Simulation summary

Task: estimate the LAK result for cubic Mg<sub>4</sub>AgAu<sub>3</sub>Sb<sub>4</sub> (P-43m, no. 215) (remark: doubtful: it includes the strain energy of another functional's geometry).
Answer: formation energy -0.3 eV/atom